Calculated properties

When α-silicon nitride is calculated with vdW-DF-cx, the average electron effective mass is 0.67 mₑ. Experiment gives Si3N4 (amorphous) an electron mass of 0.5 m_e (film, approximate value).
When CaLiNiP2 [I-4m2] is calculated with BLYP (remark: without LO-TO splitting), the top zone-centre optical mode is 475 cm⁻¹.